Calculated properties

| Compound | Case | Theory | Remark | Result |
|---|---|---|---|---|
| RuO(acac)(ads) → RuO(ads) + acac(ads) on Ru(101̄5) | acac: acetylacetonate | r2SCAN+rVV10//rev-vdW-DF2 | this method puts whole depositions too far uphill | reaction energy with each species adsorbed separately -0.49 eV |
| the gas-phase reaction Al(N(CH3)2)2(hfac) → Al(CH3NCH2)(hfac) + HN(CH3)2 | hfac: hexafluoroacetylacetonate | ωB97M(2)//PBE0-D3(BJ) | not checked against measurements | ΔH_298K of reaction 298.0 kJ/mol |